compound	symmetry	method	lattice constant a [Å]	lattice constant c [Å]
CsInCl3	I4/m, #87	r2SCAN+D3	16.933	11.019